r²SCAN gives intermetallic TiAl3 (space group I4/mmm, #139) (D0₂₂-type, [100] shear on (010), only the resolved shear stress nonzero) a shortest Ti–Al bond length at peak stress among bonds present in the unstrained crystal of 2.53 Å, a maximum Ti–Al bond length at peak stress (bonds as defined in the unstrained crystal) of 3.16 Å, a minimum Al–Al distance at maximum stress among atoms that are neighbors in the unstrained crystal of 2.53 Å and a longest Al–Al bond length at peak stress (bonds as defined in the unstrained crystal) of 3.16 Å. harmonic transition-state theory on optB88-vdW//rev-vdW-DF2 predicts that the reaction Co(tmeda)Cl2* → Co(CH3N(CH2)CH2CH2N(CH3)CH3)Cl2* + H* on Co/Si-terminated CoSi2(110) (tmeda: tetramethylethylenediamine) (remark: the same calculation in rev-vdW-DF2 missed its lab check on barriers) has a lg(k_fwd/s⁻¹) at 200 °C of 0.0, a lg(k_fwd/s⁻¹) at 300 °C of 2.2, a lg(k_fwd/s⁻¹) at 400 °C of 3.7, a log₁₀(k_−1/s⁻¹), reverse step, per site with θ = 1 for each reacting adsorbate, T = 300 °C of -1.4 and a log10 of the reaction probability per incident gas molecule at 300 °C of 0.0. PBEsol on rescaled r²SCAN geometries predicts that one Cl atom captured by the Al monovacancy in intermetallic Ni2Al3 (space group P-3m1, #164) (lowest among symmetry-inequivalent Al sites, Cl coordinated by 3 Al + 1 Ni, host Ni relaxed off ideal positions, incl. vacancy formation, Cl supplied by HCl with H2 released, μ(Al) from elemental Al) (remark: not checked against measurements) has a solution energy without ZPE correction of 3.33 eV and a ΔE_sol (with r2SCAN ZPE correction) of 3.32 eV. DD-RSH-CAM predicts that Pt_Al in indium aluminum arsenide InAl3As4 (space group P-43m, #215) (atomically ordered alloy) has a shortest Pt–As bond length, q = -2 of 2.45 Å and an off-center displacement of Pt (charge state -2) of 0.01 Å. LAK on r²SCAN geometries gives an O atom (bonded to 1 In and 3 Zn; 3.73 Å from the defect) at an O vacancy (charge +2; the missing O was bonded to 2 In and 2 Zn; nearest metals In at 2.2 Å, Zn at 2.2 Å, In at 2.4 Å, Zn at 2.5 Å and Zn at 3.2 Å) in In-Zn-O in the amorphous phase (In:Zn at. ratio 1:5) (remark: such values missed their lab check; a learned potential made the glass; the structure isn't a minimum in HSE06) a ¹⁷O C_Q of 1.83 MHz. HSE06 at r²SCAN's lattice predicts that Li_Zn-H_i in zinc selenide ZnSe (charge 0, C3v symmetry, local vibrational mode: the 2nd highest of 3, 2-fold degenerate) (remark: the cell may be too small) has a harmonic vibrational frequency (64-site supercell, single k-point) of 475 cm-1. optB88-vdW on rev-vdW-DF2 geometries gives an ordered monolayer of the sulfonic acid C12H26O3S (R-SO3H → RSO3* + ½ H2, R = dodecyl) on uncoated RuAl(110) substrate (2-molecule cell, 3.19 molecules/nm²) (remark: not checked against measurements; r2SCAN+rVV10's magnetism here may be an artefact; noisy by about 0.05 eV) a work function of the surface without the monolayer of 4.92 eV. PBEsol (partly with r²SCAN force constants) + T-matrix and Boltzmann transport predicts that Pb_In in indium arsenide InAs (N_defect = 1e20 cm^-3, charge state +1, free-carrier scattering omitted) (remark: the same calculation in r2SCAN missed its lab check on dopants that give free carriers; the defect's scattering is probably a little low; the host's gap nearly or wholly closes in this functional) has a lattice thermal conductivity κL at 200 K of 22.4 W m-1 K-1, a lattice thermal conductivity κL at 400 K of 11.1 W m-1 K-1 and a lattice thermal conductivity κL at 600 K of 7.07 W m-1 K-1. PBE0-D3(BJ)/SMD//B3LYP-D4 predicts that the breaking of the W-O bond in a cluster model of WO3, WO2(OH)-OWO2OH, on reaction with H3PO4 in the aqueous phase (6 added explicit waters, c(etchant) = 1 mol/L, via initial addition of the new group to the metal) (remark: this method missed its lab check; the change with temperature is unreliable; the vibrations don't confirm a saddle; the metal has fewer neighbors than in many solids, so may react far more easily than its film; the metal may hold too few waters; ωB97M-V's barriers on metals are below measured ones; forms with a further bridge, which can be much lower, were left out) has a log₁₀(k_TST/s⁻¹) per bond (80 °C, [etchant] = 1 M) of 7.2 and a log₁₀(k_TST/s⁻¹) per bond (160 °C, [etchant] = 1 M) of 8.2. r²SCAN predicts that an H atom (neighbours Zn at 1.59 Å (which has 4 O), Zn at 2.25 Å (5 O); nearest O at 2.67 and 2.73 Å) at interstitial H (charge -1; as H on metal; nearest metals Zn at 1.6 Å, Zn at 2.2 Å, Zn at 2.7 Å, In at 2.8 Å and Zn at 3.0 Å) in In-Zn-O in the amorphous phase (In:Zn at. ratio 2:1) (remark: such values missed their lab check, which had only other elements; a learned potential made the glass; usually not the lowest form at this charge; includes a lasting rearrangement of the glass) has a C_Q(²H) of 0.061 MHz and an asymmetry ηQ of the quadrupole coupling tensor of 0.05. r²SCAN predicts that C_S-Se_S in molybdenite (MoS2) (space group P63/mmc, #194) (2H polytype, at the measured lattice, charge 0, C3v symmetry, local vibrational mode: the 3rd highest of 3, mostly of atoms other than the defect's C, 2-fold degenerate, in a phonon gap) has a mode KE fraction on one nearby Se of 0.14, a mode KE fraction on one Mo at 2.01 Å from defect C (higher of 2 values) of 0.13, a kinetic energy fraction of the mode localized on a Mo neighbor at 2.02 Å from the defect C of 0.13, a lower of the kinetic energy distribution (KED) fractions for the 2 molybdenum atoms 2.01 Å from the defect's carbon of 0.12 and a proportion of the vibrational mode's kinetic energy localised on the carbon of the defect of 0.02. r²SCAN ΔSCF predicts that F_O-Ti_Hf in monoclinic HfO2 (charge +1, on the O site with 3 Hf at 2.04 to 2.14 Å, atom: F with 1 Ti at 2.14 Å, 2 Hf at 2.18 to 2.27 Å and 6 O at 2.48 to 2.76 Å, part of the defect) (remark: such values missed their lab check, which had only other elements) has a F 1s BE shift referenced to the fluorine-on-oxygen defect with charge +1 of -0.50 eV, an initial-state F 1s binding-energy shift with respect to the F_O defect with charge +1 of -0.38 eV and a final-state relaxation contribution to the F 1s BE shift (reference: F on the O sublattice at charge +1) of -0.12 eV. DD-PBE0 on HSE06 geometries predicts that vanadium (V, which isn't a vacancy) on Si's site next to a vacancy of C in 4H-SiC (space group P63mc) (4H polytype, charge +1, spin 1, on the hexagonal site of C and the hexagonal site of Si, about C3v symmetry, nucleus: V with 3 C at 2.01 to 2.02 Å, part of the defect and with the most spin) has a Voronoi atomic spin population ρ of 1.668 electrons. harmonic transition-state theory on optB88-vdW//rev-vdW-DF2 predicts that the reaction Ru(CH2CHCHCH2)(PhEt)* + O* → Ru(PhEt)* + CH2CHCHCH2O* on Ru(10-11) (PhEt: ethylbenzene) (remark: the same calculation in rev-vdW-DF2 missed its lab check on barriers; an adsorbate's ring lies on the surface, and has nearly left its metal; the barrier may be far too high, as the path may not begin at the reactant's lowest pose; an earlier saddle may be higher) has a log10 of the forward rate constant in s⁻¹ at 200 °C, per site at unit coverages of -8.7, a log10 of the forward rate constant in s⁻¹ at 300 °C, per site at unit coverages of -4.8 and a log10 of the forward rate constant in s⁻¹ at 400 °C, per site at unit coverages of -2.0. GGA-PBEsol gives S diffusion along the Σ5 (210)[001] symmetric tilt grain boundary in fcc Rh (remark: the same calculation in r2SCAN missed its lab check) a migration barrier of the S_Rh–V_Rh complex in the [001] direction of 1.04 eV, a migration barrier of the S_Rh–V_Rh complex in the [1-20] direction of 1.53 eV, a S interstitial(cy) migration barrier along [001] of 1.12 eV and a S interstitial(cy) migration barrier along [1-20] of 1.53 eV. optB88-vdW//rev-vdW-DF2 gives the reaction Si2H6* → 2 SiH3* on Si-terminated Mo3Si(110) precovered with 3.0 CO per nm² (1.35 nm² cell) (remark: the same calculation in rev-vdW-DF2 missed its lab check on clean surfaces' barriers) a reverse barrier referenced to the products adsorbed separately of 0.65 eV and a saddle-point energy with respect to the gaseous reactant of -1.42 eV. RPBE at r²SCAN's lattice predicts that S_C-H_i in C (space group Fd-3m, #227) (charge 0, Cs symmetry, local vibrational mode: the highest of 3, mainly a stretch of S-H) has a ν_harm of 3045 cm-1. r²SCAN predicts that a Zn atom (bonded to 4 O; 3.56 Å from the defect) at interstitial H (charge -1; as H on metal; nearest metals Zn at 1.6 Å, Zn at 1.7 Å, Zn at 2.7 Å, Zn at 2.9 Å and Zn at 3.0 Å) in Ga-Zn-O in the amorphous phase (Ga:Zn at. ratio 1:5) (remark: not checked against measurements; a learned potential made the glass; usually not the lowest form at this charge; includes a lasting rearrangement of the glass; without the cell's charged background, about 0.2 eV higher per unit of positive charge; with the core hole its sign may differ) has a ΔEB(Zn 1s, initial state) with respect to the pristine-film Zn average of -0.16 eV and a Zn 1s binding energy shift without final-state effects, relative to the same atom in the absence of the defect of -0.43 eV. LAK on r²SCAN geometries predicts that an In atom (bonded to 5 O at 2.01 to 2.19 Å) in In-Ga-O in the amorphous phase (In:Ga at. ratio 3:1) (non-defective cell, melt-quench realization 7) (remark: such values missed their lab check, which had only other elements; a learned potential made the glass) has a ¹¹⁵In quadrupole coupling C_Q (eQV_zz/h) of -88 MHz. r²SCAN-D4//ωB97X-D3(BJ) predicts that the product complex of the gas-phase ligand exchange Cu(dmap)2 + BCl3 → Cu(dmap)Cl + BCl2OCH(CH2N(CH3)2)(CH3) (doublet; dmap: 1-dimethylamino-2-propoxide) (remark: not checked against measurements) has an enthalpy relative to the separated reactants at 298 K of -195.7 kJ mol⁻¹. DD-r²SCAN predicts that P_Al in aluminum nitride AlN (spin magnetic moments of 1 and 0 μB in charge states -3 and -4, respectively) (remark: one charge is never the lowest (negative U); an unsure charge correction; such barriers missed their lab check, and real ones can be far lower) has a classical thermal barrier for electron capture from the 1D configuration-coordinate model, starting charge state -3 of 0.03 eV and a Marcus-theory energy barrier to electron capture, initial charge -3 of 0.02 eV. r²SCAN molecular dynamics gives the recoil ejection of AlCl from the surface of initially bare Al(100), then modified (added Cl: 3.1 per nm²) (kick along the outward normal to the group fragment of 1 Al and 1 Cl as a whole with ligands that it shared with its neighbours, which has 6 Al-Al and 1 Cl-Al bonds to the surface and whose Al lies 3.98 Å below the highest atom, 1.27 nm² cell at 0 K, one trajectory after a recoil of 4.351 eV) a force pulling the fragment of 1 Al and 1 Cl back (at 159.24 fs) of 0.39 eV/Å, a force pulling the fragment of 1 Al and 1 Cl back (at 202.1 fs) of 0.15 eV/Å, a force pulling the fragment of 1 Al and 1 Cl back (at 252.74 fs) of 0.06 eV/Å, a force pulling the fragment of 1 Al and 1 Cl back (at 307.28 fs) of -0.01 eV/Å and a force pulling the fragment of 1 Al and 1 Cl back (at 357.93 fs) of 0.05 eV/Å. rev-vdW-DF2 predicts that an ordered monolayer of the phosphonic acid C10H6F17O3P (R-PO(OH)2 → RPO3* + H2, R = 1H,1H,2H,2H-perfluorodecyl) on bare Ta(110) substrate (1-molecule cell, 2.61 molecules/nm²) (remark: this kind of calculation missed its lab check; such tilts were far too large) has a tail tilt angle θ from the surface normal of 51 degrees. r²SCAN on HSE06 geometries predicts that Pt_Si-Zn_Si in Si (charge -1, spin 1/2, about Cs symmetry, nucleus: Si with 1 Pt at 2.32 Å and 3 Si at 2.35 to 2.39 Å, 2.32 Å from the atom with the most spin, mean of 2 alike) (remark: sensitive to the k-mesh; rough, as it's sensitive to the k-mesh; the isotropic part lacks core polarization) has a ²⁹Si a_iso of -21.6 MHz and an anisotropic ²⁹Si hyperfine constant b (A∥ = a + 2b) of -5.08 MHz. HSE gives N_O-H complex near the a-Al2O3/a-InGaZn4O7 interface (6.4 Å from interface 1 on the amorphous InGaZn4O7 side) (remark: one site in one model; shallow levels aren't counted; includes a wider rearrangement of the stack; a more oxidized form may be more stable) a stable charge state at the VBM of amorphous InGaZn4O7 of 6 e. LAK on r²SCAN geometries predicts that ZnTe (F-43m) with Na on 6.25% of the Zn sites (1.1×10²¹ cm⁻³) (periodic array of neutral dopants, at the undoped r2SCAN+rVV10 lattice, no spin-orbit coupling) (remark: not checked against measurements) has a Fermi energy below the valence band edge for jellium doping of the pure host to the same hole density of 0.251 eV. BEEF-vdW on rescaled rev-vdW-DF2 geometries gives inward diffusion of O at the Si/Ti-terminated Ti5Si3(0001) surface (the most weakly bound atom of an adsorbed layer of 4.2 O atoms/nm² (2 per cell), with the others left on the surface, from its most stable site on the surface to that up to 2.15 Å deep) (remark: not checked against measurements; the saddle leads to a state with another adatom moved) a zero-point-exclusive overall barrier height of 1.24 eV. HSE06-D3(BJ)//r²SCAN+rVV10 predicts that the ligand transfer F* + Al(CH3)3 → CH3* + AlF(CH3)2, which hands CH3 to a top Al atom (originally bonded to 3 O and 3 F; already with 1 CH3 in place of as many F) on fluorinated α-Al2O3(0001) with 15.3 F/nm² (1.37 nm² surface cell) (remark: not checked against measurements; a surface atom is also pulled from its site; other bonds change too) has an energy of the adsorbed product state with respect to the separated reactants of 0.30 eV. r²SCAN predicts that an In atom (bonded to 6 O; to 5 O without the defect; 2.76 Å from the defect) at interstitial H (charge +1; as a hydroxyl; nearest metals In at 2.3 Å, In at 2.5 Å, In at 2.8 Å, In at 2.8 Å and In at 2.8 Å) in In-Ga-O in the amorphous phase (In:Ga at. ratio 2:1) (remark: such values missed their lab check, which had only other elements; a learned potential made the glass) has a ¹¹⁵In quadrupole coupling C_Q (eQV_zz/h) of 270 MHz and an asymmetry ηQ of the quadrupole coupling tensor of 0.29. r²SCAN with semicore states predicts that an O atom (bonded to 3 Ga and 1 Zn at 1.87 to 2.27 Å) in Ga-Zn-O in the amorphous phase (Ga:Zn at. ratio 1:1) (non-defective cell, melt-quench realization 4) (remark: such values missed their lab check; a learned potential made the glass) has a ¹⁷O C_Q of 3.11 MHz. HSE predicts that Al_Ge-S_Ge in Ge (lowest-energy structure taken separately for each charge) has a V_rel (q = +1, EF = VBM) of 1.9 Å^3, a relaxation volume of the defect with charge +1, electron chemical potential at the CBM of 10.0 Å^3, a change in formation energy per unit tensile biaxial strain in the (001) plane for charge state +1 with the Fermi level at the valence band maximum of -11 meV/%, a minimum ∂E_form/∂ε over orientations, uniaxial tension along [110] with lateral relaxation, charge state +1, Fermi level at Ev of -11 meV/% and a maximum strain derivative of the defect formation energy over orientations, uniaxial tension along [110], charge state +1, Fermi level at the VBM of 0 meV/%. r²SCAN gives indium vacancy with 2 incorporated hydrogen atoms near the interface of amorphous HfO2 on amorphous In2O3 (0.8 Å from interface 1 on the amorphous In2O3 side) (remark: one site in one model; shallow levels aren't counted; includes a wider rearrangement of the stack) a stable charge state at the VBM of amorphous In2O3 of 4 e and an equilibrium charge state at EF = EC in a-In2O3 of -1 e.